Formula & Space group & Method & Pd d-band centre (occupied states only) [eV] \\
\hline
PdTe$_2$ & R$\bar{3}$m & r2SCAN & -4.03 \\